Q: What does r2SCAN+U give for cesium iron oxide (CsFeO₂) in P2₁/c?
A: The stabilisation energy of non-collinear magnetic order with respect to the lowest-energy collinear order is 13.8 meV per magnetic atom, the frozen-geometry noncollinear (NCL) energy gain is 11.4 meV per magnetic atom, the energy gain of noncoplanar order over the lowest coplanar or collinear state is 0.0 meV per magnetic atom, the stabilization energy of the most stable spin configuration found, collinear or not, relative to the trial's own configuration is 13.8 meV per magnetic atom, the spin-spin angle θij of the nearest noncollinear pair is 136 degrees and the resultant moment per magnetic site with spin orientations relaxed is 0.00 μ_B.

Q: What does r2SCAN give for lanthanum iron silicide (LaFeSi) in P-6m2?
A: The stabilisation energy of non-collinear magnetic order with respect to the lowest-energy collinear order is 0.0 meV per magnetic atom, the frozen-geometry noncollinear (NCL) energy gain is 0.0 meV per magnetic atom, the energy gain of noncoplanar order over the lowest coplanar or collinear state is 0.0 meV per magnetic atom, the stabilization energy of the most stable spin configuration found, collinear or not, relative to the trial's own configuration is 47.4 meV per magnetic atom, the resultant moment per magnetic site with spin orientations relaxed is 0.46 μ_B and the magnetization allowing for noncollinear spins is 0.08 T.

Q: What does r2SCAN give for Mn₅Pd₃ intermetallic in Cmmm?
A: The stabilisation energy of non-collinear magnetic order with respect to the lowest-energy collinear order is 0.0 meV per magnetic atom, the frozen-geometry noncollinear (NCL) energy gain is 0.0 meV per magnetic atom, the energy gain of noncoplanar order over the lowest coplanar or collinear state is 0.0 meV per magnetic atom, the stabilization energy of the most stable spin configuration found, collinear or not, relative to the trial's own configuration is 0.0 meV per magnetic atom, the resultant moment per magnetic site with spin orientations relaxed is 0.61 μ_B and the magnetization allowing for noncollinear spins is 0.31 T.

Q: What does r2SCAN+rVV10 give for Fe₂CuGeC₂O₄F₁₂ in C2/c?
A: The stabilisation energy of non-collinear magnetic order with respect to the lowest-energy collinear order is 8.1 meV per magnetic atom, the frozen-geometry noncollinear (NCL) energy gain is 7.4 meV per magnetic atom, the energy gain of noncoplanar order over the lowest coplanar or collinear state is 0.0 meV per magnetic atom, the stabilization energy of the most stable spin configuration found, collinear or not, relative to the trial's own configuration is 8.1 meV per magnetic atom, the spin-spin angle θij of the nearest noncollinear pair is 127 degrees and the resultant moment per magnetic site with spin orientations relaxed is 1.36 μ_B.

Task: estimate the r2SCAN result for Re4FeAlB2 in P-6m2.
Answer: stabilisation energy of non-collinear magnetic order with respect to the lowest-energy collinear order 11.7 meV per magnetic atom, frozen-geometry noncollinear (NCL) energy gain 0.0 meV per magnetic atom, energy gain of noncoplanar order over the lowest coplanar or collinear state 0.0 meV per magnetic atom, stabilization energy of the most stable spin configuration found, collinear or not, relative to the trial's own configuration 11.7 meV per magnetic atom, spin-spin angle θij of the nearest noncollinear pair 120 degrees and resultant moment per magnetic site with spin orientations relaxed 0.00 μ_B

Q: What does r2SCAN+U give for copper iron oxide (CuFe₃O₆) in Ia-3?
A: The stabilisation energy of non-collinear magnetic order with respect to the lowest-energy collinear order is 0.0 meV per magnetic atom, the frozen-geometry noncollinear (NCL) energy gain is 0.0 meV per magnetic atom, the energy gain of noncoplanar order over the lowest coplanar or collinear state is 0.0 meV per magnetic atom, the stabilization energy of the most stable spin configuration found, collinear or not, relative to the trial's own configuration is 2.3 meV per magnetic atom, the resultant moment per magnetic site with spin orientations relaxed is 0.00 μ_B and the magnetization allowing for noncollinear spins is 0.00 T.

Task: estimate the r2SCAN result for niobium manganese cobalt silicide (Nb₂MnCoSi₂) in Pmc2₁.
Answer: stabilisation energy of non-collinear magnetic order with respect to the lowest-energy collinear order 0.0 meV per magnetic atom, frozen-geometry noncollinear (NCL) energy gain 0.0 meV per magnetic atom, energy gain of noncoplanar order over the lowest coplanar or collinear state 0.0 meV per magnetic atom, stabilization energy of the most stable spin configuration found, collinear or not, relative to the trial's own configuration 0.0 meV per magnetic atom, resultant moment per magnetic site with spin orientations relaxed 0.00 μ_B and magnetization allowing for noncollinear spins 0.00 T

Task: estimate the r2SCAN+U result for Tc₈Mn₃Cu₃Ca₂O₂₄ in Pm-3.
Answer: stabilisation energy of non-collinear magnetic order with respect to the lowest-energy collinear order 11.2 meV per magnetic atom, frozen-geometry noncollinear (NCL) energy gain 13.0 meV per magnetic atom, energy gain of noncoplanar order over the lowest coplanar or collinear state 0.0 meV per magnetic atom, stabilization energy of the most stable spin configuration found, collinear or not, relative to the trial's own configuration 11.2 meV per magnetic atom, spin-spin angle θij of the nearest noncollinear pair 114 degrees and resultant moment per magnetic site with spin orientations relaxed 0.61 μ_B

Task: estimate the r2SCAN+U result for potassium barium iron oxide (K₂BaFe₆O₁₁) in P4bm.
Answer: stabilisation energy of non-collinear magnetic order with respect to the lowest-energy collinear order 14.8 meV per magnetic atom, frozen-geometry noncollinear (NCL) energy gain 16.8 meV per magnetic atom, energy gain of noncoplanar order over the lowest coplanar or collinear state 0.0 meV per magnetic atom, stabilization energy of the most stable spin configuration found, collinear or not, relative to the trial's own configuration 14.8 meV per magnetic atom, spin-spin angle θij of the nearest noncollinear pair 140 degrees and resultant moment per magnetic site with spin orientations relaxed 0.00 μ_B

Task: estimate the r2SCAN+U result for iron scandium oxide (Fe₁₅ScO₂₄) in R-3.
Answer: stabilisation energy of non-collinear magnetic order with respect to the lowest-energy collinear order 2.3 meV per magnetic atom, frozen-geometry noncollinear (NCL) energy gain 4.4 meV per magnetic atom, energy gain of noncoplanar order over the lowest coplanar or collinear state 0.0 meV per magnetic atom, stabilization energy of the most stable spin configuration found, collinear or not, relative to the trial's own configuration 6.1 meV per magnetic atom, spin-spin angle θij of the nearest noncollinear pair 167 degrees and resultant moment per magnetic site with spin orientations relaxed 0.00 μ_B

Task: estimate the r2SCAN result for MnRh2O5H in P63/mmc.
Answer: stabilisation energy of non-collinear magnetic order with respect to the lowest-energy collinear order 19.5 meV per magnetic atom, frozen-geometry noncollinear (NCL) energy gain 23.6 meV per magnetic atom, energy gain of noncoplanar order over the lowest coplanar or collinear state 0.0 meV per magnetic atom, stabilization energy of the most stable spin configuration found, collinear or not, relative to the trial's own configuration 19.5 meV per magnetic atom, spin-spin angle θij of the nearest noncollinear pair 120 degrees and resultant moment per magnetic site with spin orientations relaxed 0.00 μ_B

Task: estimate the r2SCAN+U result for manganese iron scandium oxide (MnFe₃Sc₄O₁₂) in P31m.
Answer: stabilisation energy of non-collinear magnetic order with respect to the lowest-energy collinear order 12.3 meV per magnetic atom, frozen-geometry noncollinear (NCL) energy gain 15.1 meV per magnetic atom, energy gain of noncoplanar order over the lowest coplanar or collinear state 0.0 meV per magnetic atom, stabilization energy of the most stable spin configuration found, collinear or not, relative to the trial's own configuration 12.3 meV per magnetic atom, spin-spin angle θij of the nearest noncollinear pair 120 degrees and resultant moment per magnetic site with spin orientations relaxed 0.00 μ_B